Simulation summary

DFT-r2SCAN run on orthorhombic AuIr2Zn8 (Cmmm) finished: absolute value of the nuclear quadrupole coupling constant of gold = 236 MHz, position of the highest-frequency peak in the gold NQR spectrum = 118 MHz
DFT-r2SCAN run on tetragonal Ca2IrPd3Sn4 (P-4m2) finished: absolute value of the nuclear quadrupole coupling constant of iridium = 71.5 MHz, position of the highest-frequency peak in the iridium NQR spectrum = 35.8 MHz